Computed values

trigonal Mg2BeZn3Te6 in P3m1, #156 by PBEsol => calculated smallest direct gap 1.492 eV